First-principles data

According to r2SCAN, LuAm2TaO6 in P21/c has a minimum tantalum–oxygen bond distance d_min of 2.01 Å, a minimum lutetium–oxygen bond distance d_min of 2.20 Å and a minimum americium–oxygen bond distance d_min of 2.47 Å.